Computed values

formula & symmetry & system & method & result \\
\hline
YScRh2Te2 & P-4m2 & - & r²SCAN & a 4.524 Å; unit-cell parameter c 6.400 Å; D_calc 7.542 g/cc; mean nearest-neighbor separation 2.756 Å \\
CaSnC2O6 & #148 & - & r²SCAN & a 5.120 Å; unit-cell parameter c 17.44 Å; D_calc 3.506 g/cc; mean nearest-neighbor separation 1.521 Å \\
TiZr2S5Se & #8 & -0.75% (001) biaxial strain & r2SCAN+D3(BJ) & a 13.17 Å; b 3.585 Å; unit-cell parameter c 8.600 Å; D_calc 3.976 g/cc; mean nearest-neighbor separation 2.500 Å; minimum first-shell distance around S 2.424 Å \\
TiTaRu3Al3 & #25 & - & r²SCAN & a 3.178 Å; b 4.278 Å; unit-cell parameter c 8.712 Å; D_calc 8.593 g/cc; mean nearest-neighbor separation 2.571 Å \\